Simulation summary

free-standing (100) slab of monoclinic (P21/c) Hf$_{0.5}$Zr$_{0.5}$O$_2$ with 6 cation layers, alternate-plane Hf/Zr ordering, 2 O_ads (peroxo) per 27 Å² on each side by r2SCAN on r2SCAN+rVV10 geometries (remark: not checked against measurements) → surface energy (mean of both faces, relative to the crystal and free O2 at 0 K) 2.17 J/m^2, ΔE vs. bulk m-phase (P21/c) and free O$_2$ at 0 K 620.5 meV per cation, chemisorption energy per O from O$_2$ as a peroxo species on the bare film (negative when favoured) 0.289 eV, vacuum-level difference ΔE$_{vac}$ between the two sides (absolute value) 0.01 eV
a free-standing (-111) film of 5 cation layers cut from monoclinic (P21/c) ZrO2, at +3% biaxial strain, bare by r2SCAN+rVV10 (remark: not checked against measurements) → surface energy (mean of both faces, relative to the equally strained crystal) 1.46 J/m^2, energy with respect to strain-free monoclinic bulk (P21/c) 498.7 meV per cation, energy of the corresponding bulk at the same strain with respect to unstrained monoclinic (P21/c) bulk 69.4 meV per cation, vacuum-level difference ΔE$_{vac}$ between the two sides (absolute value) 0.00 eV
self-supporting (001)-cut sheet of tetragonal anatase (I41/amd) TiO$_2$ made up of 3 layers of cations, uncovered surfaces by r2SCAN+rVV10 (remark: not checked against measurements) → surface energy (mean of both faces) 1.35 J/m^2, vacuum-level difference ΔE$_{vac}$ between the two sides (absolute value) 0.00 eV
CuAl [C2/m], (201) surface, outer planes as cut: AlCu/Al/Al/Al2Cu at depths of 0.0/0.1/0.8/1.6 Å, axes: 12.1 × 4.1 × 6.9 Å by RPBE//rev-vdW-DF2 (remark: not checked against measurements) → surface energy (at mid-range chemical potentials) 1.46 J/m^2
free-standing (010) slab of monoclinic (P21/c) HfO$_2$ with 6 cation layers, added O coverage of 2 per 26 Å² on each face, bound as peroxide by r2SCAN on r2SCAN+rVV10 geometries (remark: not checked against measurements) → surface energy (mean of both faces, relative to the crystal and free O2 at 0 K) 1.65 J/m^2, ΔE vs. bulk m-phase (P21/c) and free O$_2$ at 0 K 453.1 meV per cation, chemisorption energy per O from O$_2$ as a peroxo species on the bare film (negative when favoured) 0.074 eV, vacuum-level difference ΔE$_{vac}$ between the two sides (absolute value) 0.01 eV
free-standing fluorite-type CeO$_2$ (Fm-3m) nanosheet with (110) faces and 8 cation layers, 42 Å² surface cell, 2 O swapped for NH on each of the top and bottom faces by r2SCAN on r2SCAN+rVV10 geometries (remark: not checked against measurements) → surface energy (mean of both faces, relative to the crystal and free NH3 and H2O at 0 K) 2.23 J/m^2, energy relative to the bulk cubic (fluorite, Fm-3m) phase and free NH3 and H2O at 0 K 725.4 meV per cation, formation energy per NH replacing one O of the pristine slab, using NH$_3$ and producing H$_2$O (negative if favorable) 1.319 eV
(1 1 2)-oriented Al$_3$Zr surface [No. 139], outer planes as cut: AlZr/Al2/AlZr/Al2 at depths of 0.0/0.7/1.4/2.1 Å, axes: 4.0 × 4.0 × 17.3 Å by optB88-vdW//rev-vdW-DF2 (remark: not checked against measurements) → surface energy (at mid-range chemical potentials) 1.84 J/m^2
CuAl2 [I4/mcm], (301) surface, outer planes as cut: Al/Al/Cu/Al at depths of 0.0/0.1/0.5/0.9 Å, axes: 6.0 × 6.0 × 4.9 Å by rev-vdW-DF2 (remark: not checked against measurements) → surface energy (at mid-range chemical potentials) 1.38 J/m^2, surface energy (Al-poor limit) 1.39 J/m^2, surface energy (Al-rich limit) 1.37 J/m^2
free-standing (11-20) film of 5 cation layers cut from hexagonal (P-3m1) La2O3, orientation given in the axes of a 3.9 × 3.9 × 6.1 Å cell, both faces clean by HSE06 on r2SCAN+rVV10 geometries (remark: not checked against measurements) → surface energy (mean of both faces) 1.04 J/m^2, energy relative to the bulk hexagonal (P-3m1) phase 538.5 meV per cation, vacuum-level difference ΔE$_{vac}$ between the two sides (absolute value) 0.00 eV